First-principles data

Crystal, Symmetry, Method, Elastic modulus c46 [GPa]
Y3Ag2Zn4, C2/m, DFT (r2SCAN), -2.3